## BaCu2Se2 (I4/mmm)
r2SCAN results
magnitude of negative relative to positive mode contributions to the thermal expansion coefficient at room temperature (r2SCAN): 0.0 %